Calculated properties

With HSE06//r2SCAN+rVV10, we obtain for the initially clean β-Si3N4(10-10) surface after adsorption of 0.8 HCl molecules per nm² (in-plane supercell area: 1.32 nm2) (remark: a rebuilt layer, which a real surface needn't reach) a shift of the vacuum level from the unmodified surface, relative to the potential deep in the slab of -0.15 eV.